Computed values

alpha-Ga2O3 in R-3c, C on O's site, charge -1, 1 unpaired electron, no free-carrier scattering, 1e20 defects/cm³; PBEsol (partly with r2SCAN force constants) + T-matrix and Boltzmann transport (remark: the same calculation in r2SCAN missed its lab check on dopants that give free carriers; the defect's scattering is probably a little low; leaves out scattering by the defect's spin or reorientation; the change in the bonds probably reaches beyond the atoms calculated); average phonon-defect scattering rate at 1.5 THz due to force-constant changes only 0.61 ns⁻¹; average phonon-defect scattering rate at 2 THz due to force-constant changes only 2.3 ns⁻¹; average phonon-defect scattering rate at 3 THz due to force-constant changes only 47 ns⁻¹; average phonon-defect scattering rate at 4 THz due to force-constant changes only 53 ns⁻¹; average phonon-defect scattering rate at 6 THz due to force-constant changes only 31 ns⁻¹; average phonon-defect scattering rate at 8 THz due to force-constant changes only 90 ns⁻¹